Calculated properties

AlLaCaO<sub>4</sub> (space group I4mm); HSEsol; formation energy per atom -3.40 eV atom⁻¹
Mo<sub>5</sub>La<sub>36</sub>SeO<sub>72</sub> (space group P-1); HSE; calculated band gap with SOC 3.68 eV
GaRh<sub>3</sub>Sc<sub>2</sub> (space group P-3m1); r²SCAN; current spin polarization P (majority minus minority) 0.00 %; lowest Drude plasma frequency in any crystal direction 2.00 eV; maximum directional plasma frequency ω<sub>p</sub>,max 2.06 eV; product of bulk resistivity and electron mean free path 52.4 10⁻¹⁶ Ω m²; resistivity times electron mean free path along the axis where the product is smallest 52.2 10⁻¹⁶ Ω m²; resistivity times electron mean free path along the axis where the product is largest 53.0 10⁻¹⁶ Ω m²
GaV<sub>7</sub> (space group I4/mmm); r²SCAN; crystal density 6.47 g cm⁻³; energy relative to the most stable decomposition products 40 meV per atom; cohesive energy of the solid 4.55 eV atom⁻¹; DOS(E<sub>F</sub>) 0.78 per eV per atom
BeZn<sub>3</sub>S<sub>4</sub> (space group I-42m); r²SCAN; volume per atom 18.2 Å³ per atom
MgZr4O9 (space group C2/m); r²SCAN; total magnetic moment per atom 0.00 μB per atom
Nb<sub>5</sub>Te (space group Cmmm); r²SCAN; volume per atom 18.5 Å³ per atom
Y2AsO (space group R-3m), (10-14) surface; r2SCAN+rVV10; work function Φ 2.68 eV